First-principles data

gaseous Cu(hfac)2, name: bis(hexafluoroacetylacetonato)copper by G0W0@ωB97X-D3(BJ)//ωB97X-D3(BJ) (remark: not checked against measurements) → binding energy of occupied level 13 (counted from the highest, with levels of like energy grouped) 14.0 eV, binding energy of occupied level 14 (counted from the highest, with levels of like energy grouped) 14.3 eV, binding energy of occupied level 15 (counted from the highest, with levels of like energy grouped) 14.4 eV, binding energy of occupied level 16 (counted from the highest, with levels of like energy grouped) 14.8 eV, binding energy of occupied level 17 (counted from the highest, with levels of like energy grouped) 15.0 eV, binding energy of occupied level 18 (counted from the highest, with levels of like energy grouped) 15.0 eV